First-principles data

formula  system  functional  remark  result
free-standing (100) slab of polar orthorhombic (Pca21) HfO2 with 3 cation layers  polar axis ∥ c, adsorbate-free  r2SCAN+rVV10  not checked against measurements; it may have no barrier to the lower form; only metastable  mean bond length of O bound to 2 cations (at the surface) 1.97 Å; mean Bader charge of O bound to 2 cations (at the surface) -1.23 e; mean bond length of O bound to 3 cations (at the surface) 2.13 Å; mean Bader charge of O bound to 3 cations (at the surface) -1.34 e; mean bond length of O bound to 4 cations (at the surface) 2.24 Å; mean Bader charge of O bound to 4 cations (at the surface) -1.36 e
vacuum-separated Hf0.5Zr0.5O2 (001) slab containing 6 cation planes and constructed from the tetragonal structure (space group P42/nmc)  indexed on a 3.6 × 3.6 × 5.2 Å cell, Hf and Zr in alternate planes, at +3% biaxial strain, bare, held to its symmetry  r2SCAN+rVV10  not checked against measurements; keeps its phase only while its symmetry is held  mean bond length of O bound to 2 cations (at the surface) 2.05 Å; mean Bader charge of O bound to 2 cations (at the surface) -1.27 e; mean bond length of O bound to 3 cations (at the surface) 2.16 Å; mean Bader charge of O bound to 3 cations (at the surface) -1.34 e
freestanding (111)-oriented monoclinic ZrO2 (P21/c) thin film with a thickness of 5 cation layers  clean film held at -3% biaxial lattice strain  r2SCAN+rVV10  not checked against measurements  mean bond length of O bound to 2 cations (at the surface) 1.99 Å; mean Bader charge of O bound to 2 cations (at the surface) -1.26 e; mean bond length of O bound to 3 cations (at the surface) 2.14 Å; mean Bader charge of O bound to 3 cations (at the surface) -1.34 e; mean bond length of O bound to 4 cations (at the surface) 2.19 Å; mean Bader charge of O bound to 4 cations (at the surface) -1.35 e
a free-standing (010) film of 4 cation layers cut from brookite (Pbca) TiO2  indexed on a 9.2 × 5.4 × 5.1 Å cell, bare  r2SCAN+rVV10  not checked against measurements  mean bond length of O bound to 2 cations (at the surface) 1.83 Å; mean Bader charge of O bound to 2 cations (at the surface) -1.08 e; mean bond length of O bound to 3 cations (at the surface) 1.95 Å; mean Bader charge of O bound to 3 cations (at the surface) -1.17 e